When n-type carriers in Ca3In2As4 (Pnnm) is calculated with r2SCAN with spin–orbit coupling (remark: The undoped crystal's own electrons and holes change the coefficient by 10 μV/K or more up to 10¹⁸ per cm³ at 900 K, and the second set's often at heavier doping and lower temperature too. Those values hang on the gap, and on giving electrons and holes the same relaxation time. r2SCAN usually makes a gap too narrow. HSE06 gives these bands a gap of 0.82 eV), the (PF/τ)_max (300 K) is 8.6 ×10¹⁰ W/(m K² s), the (PF/τ)_max (600 K) is 19 ×10¹⁰ W/(m K² s) and the (PF/τ)_max (900 K) is 29 ×10¹⁰ W/(m K² s).